First-principles data

When stannite Cu₂CdSnS₄ is calculated with r²SCANh, the computed gap between filled and empty levels is 0.910 eV.

We ran SCAN on the point defect Ga_In[0] (site 1 of 2) in triclinic InGaAlSb₃ (P1) (24-site supercell) and found that its computed gap between filled and empty levels is 0.148 eV.

We ran GGA-PBEsol on the point defect Zn_Al (site 2 of 2) in monoclinic In₃Al₂NAs₄ (Cm) (substitution level 1/6) and found that its computed gap between filled and empty levels is 0.000 eV.

When Li3FeF6 (P-31m) is calculated with HSE06, the computed gap between filled and empty levels is 4.939 eV and the largest spin moment on one atom is 4.341 μB.

We ran HSE06@PBE on the point defect Hᵢ[0] in trigonal Mg₄STe₃ (P3m1) (32-site supercell) and found that its computed gap between filled and empty levels is 1.223 eV, its net spin moment of the cell is 1 μB and its largest spin moment on one atom is 0.163 μB.

We ran PBE+D3(BJ) on the point defect P_In[0] (next to 4 As) in orthorhombic In₃GaPAs₃ (Pmm2) (32-site supercell) and found that its computed gap between filled and empty levels is 0.062 eV.

When the point defect Ga_Si (site 2 of 2) in trigonal Ge₇Si (P3m1) (substitution level 1/6) is calculated with GGA-PBE, the computed gap between filled and empty levels is 0.000 eV.

When trigonal Ge₃Si (P3m1) is calculated with GGA-PBE, the computed gap between filled and empty levels is 0.027 eV.

We ran GGA-PBE on the point defect Ir_Pt in orthorhombic ZrPtSi (Pnma) (25% Ir substitution) and found that its computed gap between filled and empty levels is 0.000 eV.

We ran PBE+D3 on the point defect Pb_Ga in trigonal In₃GaSe₂S₂ (P3m1) (-3% biaxial strain in the (0001) plane, 1/4 doping) and found that its computed gap between filled and empty levels is 0.000 eV.

When a neutral Sb-on-In antisite (site 6 of 6) in In6AsSb5 (P3m1) (36-atom cell) is calculated with LDA, the computed gap between filled and empty levels is 0.000 eV.

When P substituting for Si (site 3 of 3) in GeSi3 (P-6m2) (16.7% P) is calculated with WC, the computed gap between filled and empty levels is 0.000 eV.

When the point defect Mn_Sr[0] in Ruddlesden-Popper Sr₂MnO₄ (28-site supercell) is calculated with HSE03, the computed gap between filled and empty levels is 1.093 eV, the net spin moment of the cell is 5 μB and the largest spin moment on one atom is 4.543 μB.

We ran rVV10 on the point defect P_S (site 3 of 3) in trigonal Ga₈Se₅S₃ (P3m1) (substitution level 1/9) and found that its computed gap between filled and empty levels is 0.000 eV.

We ran GGA-PBE on the point defect Ga_Si in tetragonal Si₄C₃Ge (I4̄2m) (substitution level 1/16) and found that its computed gap between filled and empty levels is 0.000 eV.

We ran HSE06 on the point defect Cu_Zn in orthorhombic MgZnGeO₄ (Imma) (substitution level 1/4) and found that its computed gap between filled and empty levels is 2.846 eV, its net spin moment of the cell is 1 μB and its largest spin moment on one atom is 0.770 μB.

We ran PBE+D3(BJ) on triclinic In₄Al₂As₃Sb₃ (P1) and found that its computed gap between filled and empty levels is 0.028 eV.

When the point defect Se_Ag[0] in chalcopyrite AgInSe₂ (I4̄2d) (32-site supercell) is calculated with LDA, the computed gap between filled and empty levels is 0.000 eV.

When the point defect Pb_Sb in hexagonal Ge₂Sb₂Te₅ (25% Pb substitution) is calculated with rev-vdW-DF2, the computed gap between filled and empty levels is 0.000 eV.

When the point defect Sb_W (site 2 of 4) in monoclinic W₄S₅Se₃ (Cm) (25% Sb substitution) is calculated with r²SCAN+D3(BJ), the computed gap between filled and empty levels is 0.000 eV.

When a neutral vanadium-on-lithium antisite defect in orthorhombic Li₂VAlO₄ (Pmmn) (32-site supercell) is calculated with GGA-PBE, the computed gap between filled and empty levels is 0.135 eV.

When the point defect P_Se (site 2 of 2) in rhombohedral HfSSe (R3m) (substitution level 1/8) is calculated with GGA-PBEsol, the computed gap between filled and empty levels is 0.000 eV.

We ran GGA-PBE on the point defect Hg_In (site 3 of 4) in tetragonal In₇AlN₈ (P4̄2m) (14.3% Hg substitution) and found that its computed gap between filled and empty levels is 0.000 eV.

We ran GGA-PBE on a neutral P vacancy in In3PAs2 (P3m1) (24-atom cell) (remark: doubtful: the moment doesn't fit the electron count, so bands are partly filled on this k-mesh) and found that its computed gap between filled and empty levels is 0.000 eV.